With r2SCAN+rVV10 on rescaled rev-vdW-DF2 geometries, we obtain for Sb substituting for one Ir atom in the outermost plane of stepped Ir(211) (remark: the same calculation in rev-vdW-DF2 missed its lab check on pure metals) an E_subst for Sb replacing Ir, with μ(Sb) = E(SbH₃, gas) − (3/2)E(H₂, gas) and μ(Ir) = E(solid Ir) per atom of -3.93 eV and an E_seg (vs. equivalent site 4.6 Å deep, negative when this site is preferred) of -3.87 eV.
Calculations on the surface reaction Rh(CH₂CHCH₂)₃_ads → Rh(CH₂CHCH₂)₂_ads + CH₂CHCH₂_ads at the Al/Rh-terminated (110) surface of RhAl with optB88-vdW//rev-vdW-DF2 (remark: this method puts whole depositions too far uphill) yield a reaction energy with each species adsorbed separately of -2.25 eV.
Calculations on an O atom (bonded to 2 In and 1 Ga; 3.02 Å from the defect) at interstitial H (charge -1; as a hydroxyl; nearest metals In at 2.6 Å, In at 2.6 Å, In at 2.8 Å, In at 2.9 Å and In at 3.0 Å) in In-Ga-Zn oxide (amorphous, 10:1:1 metal atomic ratio) with HSE06 on r2SCAN geometries (remark: such values missed their lab check; a learned potential made the glass; it may ionize in a larger cell; metals trap two of the electrons, and in HSE06 such forms are almost never as stable as charge +1; includes a lasting rearrangement of the glass) yield a ¹⁷O quadrupole coupling constant (C_Q) of 3.81 MHz.
With r2SCAN+rVV10, we obtain for a free-standing (100) slab of polar orthorhombic (Pca21) HfO₂ with 8 cation layers (polarization axis c, lattice free to relax in plane, areas based on the as-cleaved geometry, adsorbate-free) (remark: not checked against measurements) an average nearest-neighbour bond length in cation plane 1 counted inwards from the surface (mean of upper and lower faces) of 2.045 angstrom, an average nearest-neighbour bond length in cation plane 2 counted inwards from the surface (mean of upper and lower faces) of 2.109 angstrom, an average nearest-neighbour bond length in cation plane 3 counted inwards from the surface (mean of upper and lower faces) of 2.120 angstrom and an average nearest-neighbour bond length in cation plane 4 counted inwards from the surface (mean of upper and lower faces) of 2.125 angstrom.
Calculations on HI* dissociation to H* and I* on the Mo(110) surface with RPBE//rev-vdW-DF2 (remark: the saddle is mainly another motion than the bond's breaking) yield an energy barrier for the surface reaction from the adsorbed initial state of 0.04 eV and an apparent activation barrier, referenced to the gas-phase reactant of -0.27 eV.
Calculations on the first transition state in the aqueous cleavage of the Ge-O bond of GeH(GeH3)2-OH (a cluster model of germanium) by HF (3 further explicit waters, etchant at 1 mol/L, associative path; at this point: Ge-F forms and 4 H transfers) with B3LYP-D4/C-PCM yield a Ge–O(leaving group) distance of 1.965 angstrom, an absolute value of the imaginary frequency of 458 cm^-1, an internuclear distance of the nascent Ge–F bond of 2.236 angstrom and an attack angle relative to the bond to the leaving group of 170 degrees.
With a collision-limit estimate on r2SCAN-D4//PBE0-D3(BJ), we obtain for the gas-phase reaction [Bi(OEt)3]2 → 2 Bi(OEt)3 (remark: not checked against measurements; at the collision or kT/h limit) a log10 of the upper limit to the high-pressure-limit rate constant (s⁻¹) at 300 °C of 13.1.
With PBE0-D3(BJ)//ωB97X-D3(BJ), we obtain for the gas-phase dissociative electron attachment e⁻ + MoO(OEt) → Mo(OEt)⁻ + O (remark: not checked against measurements) a thermochemical threshold at 0 K of 6.00 eV.
Calculations on the recoil ejection of C from the surface of bare 4H-SiC(11-20) (C recoil perpendicular to and away from the surface, outermost site, 3 C–Si surface bonds, cell area 1.07 nm², 0 K) with RPBE on r2SCAN geometries (remark: not checked against measurements) yield an energy required to fully detach neutral C without re-optimisation of any atomic positions of 8.66 eV.
Calculations on the reaction Si(CH3)2(N(C(CH3)(NCH3))(CH3))* → Si(CH3)(N(C(CH3)(NCH3))(CH3))* + CH3* on Ru(0001) with harmonic transition-state theory on rev-vdW-DF2 (remark: this method missed its lab check on barriers) yield a base-10 logarithm of the forward reaction rate constant in s⁻¹ at 200 °C of 8.6, a base-10 logarithm of the forward reaction rate constant in s⁻¹ at 300 °C of 9.4, a base-10 logarithm of the forward reaction rate constant in s⁻¹ at 400 °C of 10.0 and a base-10 logarithm of the per-site reverse rate constant in s⁻¹ at 300 °C and unit coverages of 3.6.
With transition-state theory on r2SCAN+rVV10 (no better than guessing on published processes), we obtain for the initial uptake of dichlorobis(cyclopentadienyl)hafnium after the inhibitor bis(dimethylamino)dimethylsilane (100 Pa; a full layer wherever it stays) on bare W(110) versus amorphous SiO2 with 4.1 OH per nm² (precursor at 10 Pa) (remark: this method missed its lab check on sticking probabilities; first steps on ideal surfaces, not a film's selectivity; one patch of a glass that a learned potential made; the reference surface relaxed to a lower form; the slab has a lower form; this approach missed its lab check on selectivity; uptake on SiO2 may be too high; uptake on W(110) may be too high) a log10(R_W(110)/R_SiO₂) for uptake at 150 °C of 1.0, a log10(R_W(110)/R_SiO₂) for uptake at 250 °C of 1.0 and a log10(R_W(110)/R_SiO₂) for uptake at 350 °C of 1.1.
Calculations on the gas-phase reaction SeCl(OtBu) → SeCl + OtBu with ωB97M-V//PBE0-D3(BJ) (remark: not checked against measurements) yield a BDE_298 of 230.8 kJ/mol, a Gibbs free energy change of the reaction at 298 K and 1 bar of 182 kJ/mol, a Gibbs free energy change of the reaction at 500 K and 1 bar of 147 kJ/mol and a Gibbs free energy change of the reaction at 700 K and 1 bar of 113 kJ/mol.
Calculations on a neutral Ru atom interacting with a neutral In atom in vacuum (different orbitals for different spins, lowest state found) with scalar-relativistic MP2 (remark: unlike r2SCAN's) yield a net number of unpaired electrons at 1.8 Å of 1.
Calculations on Ni(CH3CH(CH2)NCHCHNCH(CH3)CH3) adsorbed on Ni-terminated δ-Ni2Si(100) (axes b < a < c) with rev-vdW-DF2 yield a shortest Ni-Si distance (adsorbate Ni, surface Si) of 2.19 angstrom, a d_min(Ni_ads-Ni_surf) of 2.48 angstrom, a shortest C-Ni distance (adsorbate C, surface Ni) of 2.00 angstrom, a shortest N-Si distance (adsorbate N, surface Si) of 1.88 angstrom, a shortest N-Ni distance (adsorbate N, surface Ni) of 1.94 angstrom and a maximum C–C bond distance in the adsorbate of 1.53 angstrom.
Calculations on the elementary step cyclo[C(CH₂CH₃)(SiH)CHCHCHCH]_ads → cyclo[C(CH₂CH₃)(Si)CHCHCHCH]_ads + H_ads at the Si-terminated CoSi₂(111) surface with rev-vdW-DF2 yield a TS Si···H distance (bond cleavage) of 1.85 angstrom, a magnitude of the imaginary frequency at the transition state in the rigid-slab approximation of 132 cm^-1, a total net Bader charge of the adsorbed species in the TS geometry of 0.09 e and an E_ZPE(TS) − E_ZPE(IS) of -0.08 eV.
With r2SCAN+rVV10, we obtain for wurtzite-type AlN with scandium substituted on 8.33% of the cation sites ((0001) growth plane, -1% biaxial strain, disorder represented by a single quasi-random Al₄₄Sc₄N₄₈ supercell) an ECN of Al of 4.0, a mean bond length of aluminum atoms of 1.885 angstrom, an ECN of Sc of 4.0, a mean bond length of scandium atoms of 2.045 angstrom, an ECN of N of 3.9 and a mean bond length of nitrogen atoms of 1.893 angstrom.
Calculations on a neutral Mo atom interacting with a neutral Sb atom in vacuum (head-on approach along the lowest potential curve found, at the stated c.m. energy) with scalar-relativistic Hartree-Fock (remark: not checked against measurements) yield a closest-approach distance at 1000 eV of 0.707 angstrom and a closest-approach distance at 3000 eV of 0.505 angstrom.
Calculations on a full inhibitor layer of trichloro(propyl)silane (bound by Si(nPr)Cl3 → SiC3H7Cl2* + Cl*) on bare TiN(100) (1.78 nm² cell, 1.7 molecules per nm²) with rev-vdW-DF2//r2SCAN+rVV10 (remark: r2SCAN+rVV10 missed its lab check on layers' densities and losses; its electronic state is in doubt) yield a mean reaction energy, ΔE_rxn, per molecule of -2.08 eV and a ΔE_rxn for re-adsorbing the most weakly bound molecule of -1.97 eV.
Calculations on the reaction Sc(N(CH3)2)2* → Sc(CH3NCH2)(N(CH3)2)* + H* on Al/Sc-terminated Al3Sc(111) with r2SCAN+rVV10//rev-vdW-DF2 (remark: this method puts whole depositions too far uphill) yield a reaction energy with each species adsorbed separately of -0.05 eV.
With r²SCAN, we obtain for heavily boron-doped 3C-SiC (F-43m, doping concentration 1.8×10²¹ cm⁻³, 3.7% Si-site substitution) (periodic dopants in the neutral charge state, lattice vectors of the r2SCAN-relaxed undoped host, spin-orbit effects omitted) (remark: not checked against measurements) a distance of the Fermi level below the top of the valence band when as many holes are added to the undoped host's rigid bands of 0.180 eV and a rigid-band density of states at the Fermi level of the undoped host at the same hole concentration of 1.4e+22 per eV per cm³.
Calculations on the gas-phase dissociative electron attachment e⁻ + Ta(OMe) → Ta + OCH3⁻ with B2GP-PLYP-D3(BJ)//ωB97X-D3(BJ) (remark: not checked against measurements; includes a large, rough spin-orbit shift; spin-contaminated; an atom's spin-orbit lowering may be too small) yield a thermochemical threshold at 0 K of 2.86 eV.
Calculations on Pca2₁ Hf₀.₅Zr₀.₅O₂ with 6.25% Y on cation sites, compensated by vacancies on 1.56% of O sites (ε = 0% (biaxial), (001) film, Hf₁₅Zr₁₅Y₂O₆₃ SQS supercell, uniform P reversal, spacer and polar layers trading places) with r2SCAN+rVV10 yield a mean displacement of the anion sublattice relative to the cation sublattice of 0.531 angstrom and a Z* of an anion averaged over its travel of -1.96 e.
With ωB97M-V//ωB97X-D3(BJ), we obtain for gaseous SiF2ClBr (name: bromochlorodifluorosilane) a r_rms of the extra electron's orbital in the relaxed anion of 2.1 angstrom.
With ωB97M-V//ωB97X-D3(BJ), we obtain for the removal of CO from gaseous Mo(CO)₅ to leave Mo(CO)₄ (remark: not checked against measurements) a bond dissociation energy (BDE) at 0 K of 1.50 eV.